First-principles data

C substituting for O together with added H near the amorphous SiO$_2$/amorphous InGaZnO$_4$ interface (structural model 2), at a depth of 6.6 Å in amorphous InGaZnO$_4$ from interface 1 | r²SCAN (remark: one site in one model; one charge is only metastable; the glass itself may hold the carrier; the passivant doesn't stay bonded at the defect; a nearby site is lower; a lower state of another sort isn't counted; includes a wider rearrangement of the stack; an unsure charge correction; its depth differs with its charge; the same calculation in HSE06 missed its lab check) | transition level above valence band of amorphous InGaZnO4 (+7/+5) 2.27 eV